{"formula": "Zr substituting for Al at the Σ9 (221)[1-10] symmetric tilt grain boundary in CsCl-type NiAl", "case": "one Zr atom per 0.25 nm² of boundary, pulled along its normal at 0 K with the lateral lattice held, 56-site bicrystal 4.0 Å across at its narrowest with boundaries 14 Å apart", "xc": "r2SCAN", "remark": "not checked against measurements; a lower structure of the boundary may exist", "last normal stress before it first gives way [GPa]": 19.5}
{"formula": "single O impurity on a subsurface Ni site 3.4 Å deep in ferromagnetic Ni(100)", "case": "O relaxes off the site", "xc": "BEEF-vdW on rescaled rev-vdW-DF2 geometries", "remark": "the same calculation in rev-vdW-DF2 missed its lab check on pure metals", "substitution energy (O taken from gaseous H2O minus H2, Ni returned to ferromagnetic solid Ni) [eV]": 3.04, "segregation energy (from the like site 5.2 Å deep, negative if this site is favored) [eV]": 0.01}
{"formula": "gas-phase dissociation HfCp2H⁻ → HfCp2⁻ + H", "xc": "ωB97M-V//ωB97X-D3(BJ)", "remark": "not checked against measurements; a ground state's spin is unsure; more diffuse functions might bind the anion more", "dissociation energy at 0 K [eV]": 3.45}
{"formula": "AlRu", "sg": "Pm-3m", "case": "C in an interstitial position (C_{i}), under 1 bar each of CH4 and H2, if no compound forms", "xc": "PBEsol on rescaled r2SCAN geometries", "remark": "not checked against measurements", "log10 of the solubility in C atoms per host atom (100 °C)": -23.5, "log10 of the solubility in C atoms per host atom (400 °C)": -10.7, "log10 of the solubility in C atoms per host atom (800 °C)": -4.5}
{"formula": "amorphous In-Ga oxide (In:Ga = 1:5)", "case": "O atom (bonded to 3 Ga; 3.16 Å from the defect) at an O vacancy holding one H (charge -1; as H on metal; the missing O was bonded to 3 Ga; nearest metals Ga at 1.8 Å, Ga at 1.9 Å, Ga at 2.2 Å, Ga at 3.3 Å and Ga at 3.9 Å)", "xc": "LAK on r2SCAN geometries", "remark": "such values missed their lab check; a learned potential made the glass; metals trap two of the electrons, and in HSE06 such forms are almost never as stable as charge +1", "quadrupole coupling C_Q of ¹⁷O [MHz]": -4.26}
{"formula": "reaction Ni(CO)3(N2)(g) → Ni(CO)3(g) + N2(g)", "xc": "PBE0-D3(BJ)//ωB97X-D3(BJ)", "remark": "not checked against measurements", "bond dissociation energy at 0 K [eV]": 0.28}
{"formula": "antipolar orthorhombic Pbca ZrO2 with an aluminum cation fraction of 6.25% and a compensating oxygen-vacancy concentration of 1.56% of O sites", "case": "clamped to the polar phase's (111) plane at 0% biaxial strain, in its own lowest orientation, one quasi-random Zr30Al2O63 cell", "xc": "HSE06 on r2SCAN+rVV10 geometries", "remark": "not checked against measurements", "energy relative to the polar Pca21 film [meV per formula unit]": 18.2}
{"formula": "the aqueous cleavage of the Si-N bond of Si(NH2)2(OH)-N(SiH3)2 (a cluster model of silicon nitride) by water (helped by H3PO4)", "case": "3 further explicit waters, etchant at 1 mol/L, associative path", "xc": "ωB97M-V/SMD//B3LYP-D4", "remark": "this method missed its lab check", "electronic energy of the third intermediate relative to the separated reactants (adduct) [kJ/mol]": -139.8, "electronic energy of the fourth transition state relative to the separated reactants (H transfer) [kJ/mol]": -135.7, "electronic energy of the fourth intermediate relative to the separated reactants (adduct) [kJ/mol]": -140.8, "electronic energy of the fifth transition state relative to the separated reactants (Si-O breaks) [kJ/mol]": -105.7, "electronic energy of the fifth intermediate relative to the separated reactants (adduct) [kJ/mol]": -137.9, "electronic energy of the sixth transition state relative to the separated reactants (Si-O forms) [kJ/mol]": -107.6}
{"formula": "zinc-blende GaAs", "sg": "F-43m", "case": "N on As's site next to a vacancy of As, charge -1", "xc": "r2SCAN", "remark": "such values missed their lab check; one k-point can split like atoms by about 0.3 eV", "initial-state As 3d binding-energy shift from the perfect crystal (mean over 2 atoms 5.1 Å from the defect's centre) [eV]": -0.17, "initial-state As 3d binding-energy shift from the perfect crystal (one atom 5.3 Å from the defect's centre) [eV]": -0.34, "initial-state As 3d binding-energy shift from the perfect crystal (one atom 5.9 Å from the defect's centre) [eV]": -0.17, "initial-state As 3d binding-energy shift from the perfect crystal (one atom 6.1 Å from the defect's centre) [eV]": -0.31}
{"formula": "amorphous SiO2 with 4.1 OH per nm²", "case": "N atom (in C2H8N, which has no bond to the surface; bonded to 2 H and 2 C; donating 2 H bonds to O) of reacted HNMe2 (turned into C2H8N (with H from the slab, with no bond to the surface)), coverage 0.69 per nm²", "xc": "PBEsol ΔSCF on r2SCAN+rVV10 geometries", "remark": "not checked against measurements; one small patch, and a learned potential made the glass; the surface is metastable, as it has a lower form; other products may be lower", "core-level N 1s binding-energy shift (relative to N bonded to H and 2 C in gaseous HNMe2) [eV]": 1.98}
{"formula": "amorphous Al2O3", "case": "one N2 molecule", "xc": "r2SCAN+rVV10", "remark": "not checked against measurements; a learned potential made the glass; for the intact gas, which may also react with the glass", "solution energy at the lowest site (from the free gas, negative if bound, median over 5 cells) [eV]": 0.73, "solution energy at the lowest site with zero-point energy (from the free gas, negative if bound, median over 5 cells) [eV]": 0.80}
{"formula": "single oxygen vacancy with an added NH unit near the amorphous HfO2/amorphous InGaZn4O7 heterointerface", "case": "0.6 Å into the amorphous InGaZn4O7 from interface 1", "xc": "r2SCAN", "remark": "one site in one model; a nearby site is lower; a lower state of another sort isn't counted; includes a wider rearrangement of the stack; a lower structure may be missing; not checked against measurements", "binding energy (positive if bound) relative to a free NH radical (Fermi level at mid-gap of amorphous InGaZn4O7) [eV]": 2.92, "binding energy (positive if bound) relative to a free NH radical (Fermi level at the CBM of amorphous InGaZn4O7) [eV]": 4.24}
{"formula": "WF2Cl + Cl⁻ channel of DEA to gaseous WF2Cl2", "xc": "CCSD(T)//ωB97X-D3(BJ)", "remark": "not checked against measurements", "thermochemical threshold energy at 0 K [eV]": 0.10}
{"formula": "amorphous indium gallium zinc oxide with an atomic ratio of In:Ga:Zn = 2:1:1", "case": "Zn atom (bonded to 3 O and 1 H; to 4 O without the defect; 1.94 Å from the defect) at an O vacancy holding two H (charge 0; as two H on metals; the missing O was bonded to 3 In and 1 Zn; nearest metals In at 2.0 Å, In at 2.2 Å, In at 2.3 Å, Zn at 3.1 Å and Ga at 3.6 Å)", "xc": "HSE06 on r2SCAN geometries", "remark": "such values missed their lab check; a learned potential made the glass; the sign means little, as η is near 1", "quadrupole coupling C_Q of ⁶⁷Zn [MHz]": -45.0}
{"formula": "elementary step O2* → 2O* on Ir(111) in the presence of 1.9 acac* per nm²", "case": "1.61 nm² cell, acac: acetylacetonate", "xc": "harmonic transition-state theory on optB88-vdW//rev-vdW-DF2", "remark": "the same calculation in rev-vdW-DF2 missed its lab check on clean surfaces' barriers; the barrier may be too high, as the path starts above the reactants' lowest state", "log10 of the backward rate constant in s⁻¹ (300 °C, per site at unit coverages)": -7.6}
{"formula": "the gas-phase reaction Zn(acac)2(NHMe2) → Zn(acac)2 + HNMe2", "case": "acac: acetylacetonato", "xc": "ωB97M-V//PBE0-D3(BJ)", "remark": "not checked against measurements", "bond dissociation enthalpy at 298 K [kJ/mol]": 53.8, "Gibbs energy of reaction at 298 K and 1 bar [kJ/mol]": 10, "Gibbs energy of reaction at 500 K and 1 bar [kJ/mol]": -22, "Gibbs energy of reaction at 700 K and 1 bar [kJ/mol]": -54}
{"formula": "germanium-doped ZrO2 in the polar Pca2_1 phase, Ge on 6.25% of cation sites", "case": "stress-free, one quasi-random Zr30Ge2O64 cell, uniform polarization reversal with oxygen crossing the cation planes, through Pbcm", "xc": "r2SCAN+rVV10", "mean travel of the anions relative to the cations [Å]": 0.799, "effective charge of an anion over its travel [e]": -2.03}
{"formula": "gas-phase ion-pair formation e⁻ + ZrCl3(NHtBu) → ZrCl2(NHtBu)⁺ (rearranged) + Cl⁻ + e⁻", "xc": "r2SCAN-D4//ωB97X-D3(BJ)", "remark": "not checked against measurements", "thermochemical threshold energy at 0 K [eV]": 8.01}
{"formula": "an isolated pair of neutral Sc and Pb atoms", "case": "lowest electronic state found, relative to the separate atoms", "xc": "scalar-relativistic LDA", "remark": "not checked against measurements; lacks spin-orbit coupling, which matters here", "interaction energy (1.6 Å apart) [eV]": 16.10, "interaction energy (1.8 Å apart) [eV]": 5.780, "interaction energy (2 Å apart) [eV]": 1.006, "interaction energy (2.2 Å apart) [eV]": -1.084, "interaction energy (2.4 Å apart) [eV]": -2.209, "interaction energy (2.6 Å apart) [eV]": -2.573}
{"formula": "reaction AsH2(CF3)(g) → AsH2(g) + CF3(g)", "xc": "PBE0-D3(BJ)//ωB97X-D3(BJ)", "remark": "not checked against measurements", "bond dissociation energy at 0 K [eV]": 2.60}
{"formula": "the reaction SiCl3N(C(CH3)(NCH3))(CH3)* → SiCl2N(C(CH3)(NCH3))(CH3)* + Cl* on Ni-terminated δ-Ni2Si(100) (axes b < a < c)", "xc": "r2SCAN+rVV10//rev-vdW-DF2", "remark": "the same calculation in rev-vdW-DF2 missed its lab check; DFT didn't follow the whole path", "energy of the transition state relative to the gas-phase reactant [eV]": -1.41}
{"formula": "CH3CHC_ads on ruthenium (0001)", "xc": "RPBE//rev-vdW-DF2", "remark": "the same calculation in rev-vdW-DF2 missed its lab check", "formation energy (against CH4(g) and H2(g)) [eV]": 2.80}
{"formula": "gas-phase dissociative electron attachment e⁻ + MoCp(CO) → MoCp⁻ + CO", "xc": "B2GP-PLYP-D3(BJ)//ωB97X-D3(BJ)", "remark": "not checked against measurements; a ground state's spin is unsure; spin-contaminated", "thermochemical threshold energy at 0 K [eV]": 1.57}
{"formula": "amorphous indium gallium zinc oxide with an atomic ratio of In:Ga:Zn = 2:3:1", "case": "Ga atom (neighbours O at 1.78, 1.82 and 1.91 Å; nearest metal In at 3.09 Å; 1.77 Å from the defect) at an O vacancy (charge +1; the missing O was bonded to 2 In and 1 Ga; nearest metals In at 1.7 Å, Ga at 1.8 Å, In at 2.5 Å, Ga at 2.9 Å and Zn at 3.0 Å)", "xc": "HSE06 on r2SCAN geometries", "remark": "not checked against measurements; a learned potential made the glass; this method's Ga and In couplings were 30 to 70% too small in two measured radicals; the isotropic part lacks core polarization; this form is never the stable one in HSE06", "isotropic ⁶⁹Ga hyperfine coupling [MHz]": 685, "principal ⁶⁹Ga hyperfine value (smallest in size) [MHz]": 633, "principal ⁶⁹Ga hyperfine value (middle in size) [MHz]": 637, "principal ⁶⁹Ga hyperfine value (largest in size) [MHz]": 785}